Calculated properties

monoclinic AlB3N4 in No. 8 / GFN1-xTB (tight binding) (remark: doubtful: it relaxed to a cell whose proportions differ from the given one's by over 8%) / hole mass (harmonic mean over directions): 1.182 m_e / shear modulus (Hill average): 60.95 GPa / Young's modulus (Hill average): 158.5 GPa / Poisson's ratio (Hill average): 0.300 / longitudinal speed of sound in a polycrystal: 9.157 km/s
triclinic C20H14N2 in No. 2, external pressure of 3 GPa / LDA / hole mass (harmonic mean over directions): 2.542 m_e
C8H8OS2 in P-1 / r2SCAN+D3(BJ) / hole mass (harmonic mean over directions): 4.538 m_e
triclinic C8H7BrO2 in No. 2, (001) in-plane biaxial strain of +1% / r2SCAN+D3(BJ) (remark: doubtful) / hole mass (harmonic mean over directions): 3.626 m_e
cubic calcium metasilicate perovskite, (001) in-plane biaxial strain of -0.75% / TPSS / hole mass (harmonic mean over directions): 0.895 m_e
rhombohedral Mg2YSbO6 in No. 146 / HSE06 (remark: doubtful) / hole mass (harmonic mean over directions): 3.350 m_e
CsAuSe2 in P4/mbm, at 1 GPa / r2SCAN / hole mass (harmonic mean over directions): 1.012 m_e
Li2SiSeO6 in R3 / MS2 / hole mass (harmonic mean over directions): 2.921 m_e
rhombohedral Mg2Zn2STe3 in No. 160 / r2SCAN / hole mass (harmonic mean over directions): 0.375 m_e
trigonal Ga2Al2PAs3 in No. 156 / r2SCAN / hole mass (harmonic mean over directions): 0.236 m_e
tetragonal AlBN2 in No. 115, (110) in-plane biaxial strain of -3% / GLLB-SC (remark: doubtful) / hole mass (harmonic mean over directions): 1.129 m_e
trigonal ScCuP2Se6 in No. 163 / r2SCAN+D3(BJ) / hole mass (harmonic mean over directions): 1.220 m_e
orthorhombic C5H6IN3O2 in No. 19 / r2SCAN+D3(BJ) (remark: doubtful) / hole mass (harmonic mean over directions): 7.586 m_e
hexagonal RbLuTe2 in No. 194 / r2SCAN+SOC / hole mass (harmonic mean over directions): 0.351 m_e
Rb2TaSBr5 in I4mm / HSE06 (remark: doubtful) / hole mass (harmonic mean over directions): 1.395 m_e
21R-silicon carbide in No. 160, external pressure of 2 GPa / GFN1-xTB (tight binding) / hole mass (harmonic mean over directions): 0.889 m_e; vs lab value: SiC (4H, P63mc) at ambient pressure: hole mass 1 m_e (300 K)
β-oxygen (O) / LDA+SOC (remark: doubtful) / hole mass (harmonic mean over directions): 3.845 m_e
orthorhombic CsKNb2O6 in No. 38 / LDA / hole mass (harmonic mean over directions): 1.768 m_e
zinc-blende cadmium sulfide in No. 216, uniaxial [110] strain of +2% / LDA / hole mass (harmonic mean over directions): 0.258 m_e / energy relative to the unstrained cell: 1.535 meV/atom / uniaxial stress, positive in tension: 1.043 GPa; vs lab value: unstrained CdS (wurtzite, zincblende): hole mass 0.8 m_e (300 K)
orthorhombic Ga5Al3PSb7 in No. 25 / r2SCAN / hole mass (harmonic mean over directions): 0.124 m_e
orthorhombic Zn3SeTe2 in No. 21 / PBEsol (remark: doubtful) / hole mass (harmonic mean over directions): 0.264 m_e
rhombohedral Be2Zn3Se2Te3 in No. 160 / SCAN / hole mass (harmonic mean over directions): 0.296 m_e
rhombohedral CsGeF3 in No. 161 / PBEsol / hole mass (harmonic mean over directions): 1.171 m_e / shear modulus (Hill average): 4.69 GPa / Young's modulus (Hill average): 12.52 GPa / elastic constant C11: 17.98 GPa / elastic constant C12: 11.56 GPa
LiSb3O4Cl2 in Amm2 / r2SCAN+D4 / hole mass (harmonic mean over directions): 0.856 m_e